Computed values

* O at the fcc Cu Σ9 (221)[1-10] symmetric tilt GB, Γ = 1/0.77 atoms/nm²: RPBE (remark: the same calculation in r2SCAN missed its lab check) segregation energy from an interstitial site in bulk Cu (negative if bound) (most stable site) -0.76 eV